At the harmonic transition-state theory on rev-vdW-DF2 level, Al(CH2CHCH2)(CH3)(ads) → Al(CH2CHCH2)(ads) + CH3(ads) on mixed-terminated (Al/Co) CoAl(110) (remark: this method missed its lab check on barriers) shows a base-10 logarithm of the forward reaction rate constant in s⁻¹ at 200 °C of 3.2, a base-10 logarithm of the forward reaction rate constant in s⁻¹ at 300 °C of 4.6, a base-10 logarithm of the forward reaction rate constant in s⁻¹ at 400 °C of 5.6 and a base-10 logarithm of the per-site reverse rate constant in s⁻¹ at 300 °C and unit coverages of 6.3.

At the r2SCAN+rVV10 level, an N atom (bonded to 2 C and Ti, and to Ru of the surface; one of 3 alike) of intact adsorbed Ti(NMe2)4 on bare Ru(0001) surface (coverage 0.99 per nm²) shows a N-C bond length (min) of 1.46 Å, a longest N-C bond distance of 1.47 Å, a d(N–Ti) of 2.04 Å, a nitrogen–ruthenium bond distance to the surface of 2.17 Å and a height z (z = 0 at the top heavy atom of the adsorbate-free surface) of 2.3 Å.